[r²SCAN] Ni solute occupying a host-atom site in the Σ5 (210)/[001] symmetric tilt GB of fcc Cu, 0.14 nm² of boundary per Ni atom, tensile test along the boundary normal at T = 0 K, in-plane lattice constants held fixed, 30-site bicrystal, shortest in-plane dimension 3.6 Å, boundary separation 12 Å, zero strain at the length of the solute-free bicrystal (remark: the boundary hardly binds this guest, so it's unlikely to reach this coverage): distance between the Cu-Cu neighbours that the load stretches most (at 0% strain) = 2.67 Å, radius of the largest void, to the nearest nucleus (at 0% strain) = 2.0 Å